First-principles data

At the r2SCAN shifted to the HSE06 gap level, Na3Er2PuS6 (No. 12) (remark: 4f levels left out) shows a calculated excess of the optical onset over the energy gap of 0.29 eV, an energy at which direct absorption first reaches 10 per micrometre of 4.22 eV, a direct-transition absorption coefficient α(589 nm) of 0.00 per μm and an ideal solar cell efficiency for a 0.5 μm thick absorber with direct absorption only of 3.4 %.

According to r2SCAN, Ba3Si4P6 (No. 11) has a second-order elastic constant C11 of 125 GPa, a second-order elastic constant C12 of 19.7 GPa, a second-order elastic constant C13 of 42.9 GPa, a second-order elastic constant C22 of 83.2 GPa, a second-order elastic constant C23 of 31.9 GPa and a second-order elastic constant C33 of 113 GPa.

At the r2SCAN+rVV10 level, Ba2HfTe4 (No. 11) shows a band gap pressure coefficient of -126 meV/GPa, a calculated band gap volume deformation potential of 3.08 eV, a calculated direct-gap volume deformation potential aV of 3.06 eV and a bulk modulus −V(∂P/∂V) of 24.5 GPa.

At the r2SCAN level, YbMnSb2 (No. 129) shows an orbital-resolved DOS at EF for Yb 5d (eV⁻¹ per Yb atom) of 0.052, an orbital-resolved DOS at EF for Yb 4f (eV⁻¹ per Yb atom) of 1.48, an orbital-resolved DOS at EF for Mn 3d (eV⁻¹ per Mn atom) of 0.049, an orbital-resolved DOS at EF for Sb 5s (eV⁻¹ per Sb atom) of 0.005 and an orbital-resolved DOS at EF for Sb 5p (eV⁻¹ per Sb atom) of 0.047.